First-principles data

At the MACE-MPA-0 (machine-learned potential) level, hexagonal Rb2AuCuTe2 (#187) shows an E_f of -0.64 eV atom⁻¹.
At the LDA level, Sr2Ag3In (Cm) (remark: doubtful: it includes the strain energy of another functional's geometry) shows an E_f of -0.31 eV atom⁻¹.
At the PBEsol level, trigonal Na2ZrAs2 (#164) shows an E_f of -0.59 eV atom⁻¹.
At the r²SCAN+SOC level, tetragonal Y2WMo (#99) shows an E_f of 0.24 eV atom⁻¹.
At the LDA level, Mo3WN4 (P-6m2) (remark: doubtful: it includes the strain energy of another functional's geometry) shows an E_f of -0.69 eV atom⁻¹.
According to r2SCAN, monoclinic Al2B4As5P (#8) has an E_f of -0.09 eV atom⁻¹.
According to HSE06, orthorhombic GaAlAsSb (#25) (remark: doubtful: it includes the strain energy of another functional's geometry) has an E_f of -0.37 eV atom⁻¹.
According to mBEEF, tetragonal NbPd2Zn3 (#99) (remark: doubtful: it includes the strain energy of another functional's geometry) has an E_f of -0.34 eV atom⁻¹.
According to PBEsol+D3(BJ), monoclinic PbMg4Te3Se2 (#12) (remark: doubtful: it includes the strain energy of another functional's geometry) has an E_f of -0.84 eV atom⁻¹.
At the PET-MAD-S 1.6 (machine-learned potential) level, orthorhombic Y2Au2Al (#65) shows an E_f of -0.80 eV atom⁻¹.
At the PBEsol level, LiHF2 (R-3m) shows an E_f of -2.37 eV atom⁻¹. Experimentally, LiHF2 (R-3m) has a formation enthalpy of -225.22 kcal/mol (298 K).
At the PBEsol level, tetragonal MgPt2Al (#139) shows an E_f of -0.92 eV atom⁻¹.